First-principles data

Q: What does DFT (PBEsol) give for stannite copper zinc germanium sulfide?
A: The formation energy is -0.49 eV per atom.

Task: estimate the PBE+D3 result for ordered Sn0.125Si0.875C in P3m1.
Answer: formation energy -0.03 eV per atom

Q: What does PBE+D3 give for GeS12Si2Sn3 in P1 (remark: doubtful: it includes the strain energy of another functional's geometry)?
A: The formation energy is -0.44 eV per atom.

Task: estimate the AM05 result for Cu3Au-type Pt3Zn.
Answer: formation energy -0.32 eV per atom

Q: What does PBE+U give for Li3RuCo2O6 in C2/m?
A: The formation energy is -1.75 eV per atom.

Task: estimate the DFT (PBE) result for SrZrO3 (strontium zirconate) in Pnma.
Answer: formation energy -3.32 eV per atom
When it is measured, the formation enthalpy is -1767.3 kJ/mol (298 K).

Task: estimate the r2SCAN meta-GGA result for C2SiW in P3m1 (remark: doubtful: it includes the strain energy of another functional's geometry).
Answer: formation energy 0.17 eV per atom

Q: What does r2SCAN meta-GGA give for TaPBr in P-6m2 (remark: doubtful: it includes the strain energy of another functional's geometry)?
A: The formation energy is -0.31 eV per atom.

Task: estimate the DFT (PBE) result for GaSi3 in Fm-3m.
Answer: formation energy 0.47 eV per atom

Q: What does PBE+D3 give for As4Cl3P3 in Pc (remark: doubtful: it includes the strain energy of another functional's geometry)?
A: The formation energy is -0.13 eV per atom.

Q: What does DFT-LDA give for Cd4Hg2SSeTe4 in C2 (remark: doubtful: it includes the strain energy of another functional's geometry)?
A: The formation energy is -0.31 eV per atom.

Task: estimate the PBE+D3(BJ) result for ordered Mg0.5Cd0.5Al0.5Ga1.5Se4 in R3m (remark: doubtful: it includes the strain energy of another functional's geometry).
Answer: formation energy -0.65 eV per atom